HISS predicts that a (100)-oriented surface of AgAuLaGe2 (I-4m2) (4.4 Å thin film) (remark: doubtful: it includes the strain energy of another functional's geometry) has a specific surface energy of 1.11 J m-2.
HSE06 gives a (110)-oriented surface of AgPd2Sb (Fm-3m) (6.8 Å thin film) a calculated E_gap of 0.00 eV.
r2SCAN gives TiBaH4 (R-3m) a lattice parameter along the a axis of 3.536 Å and a unit-cell edge length c of 19.56 Å.
PBEsol predicts that a (10-10)-oriented surface of Sn2Al3RhY3 (P-62m) (6.2 Å thin film) has a WF of 3.64 eV.
PBEsol gives Sb3Te2 (R-3m) a DOS within ~0.4 eV of EF of 0.507 states/eV per atom.
PBEsol gives oxygen incorporated on the boron sublattice (O_B) in AlB2-type TiB2 (P6/mmm) (on 1 of 16 sublattice sites) a DOS within ~0.4 eV of EF of 0.260 states/eV per atom.
optPBE-vdW gives a (001)-oriented surface of Rh4MgGe6 (I-42m) (9.0 Å thin film) (remark: doubtful: it includes the strain energy of another functional's geometry) a specific surface energy of 1.25 J m-2.
PBEsol gives a (100)-oriented surface of Cu2CoZr (I4/mmm) (5.4 Å thin film) a calculated E_gap of 0.00 eV.
HSE06 gives a (001)-oriented surface of CrTa2 (I4/mmm) (9.7 Å thin film) (remark: doubtful: it includes the strain energy of another functional's geometry) a specific surface energy of 2.47 J m-2.
PBEsol predicts that Y substituting for Sb in SnSb2Te4 (R-3m) (1 in 8) has a calculated largest Eg near the Fermi energy of 0.577 eV and a calculated energy gap between occupied and unoccupied states of 0.577 eV.
PBEsol gives Rb substituting for Cs (5-fold site) in Cs3MnO3 (P1) (1 in 12) (remark: doubtful: it includes the strain energy of another functional's geometry) a substitution energy E_sub of 0.02 eV.
LDA predicts that InSc2Se (R-3m) (remark: doubtful: it includes the strain energy of another functional's geometry) has a ΔHf of -1.10 eV per atom.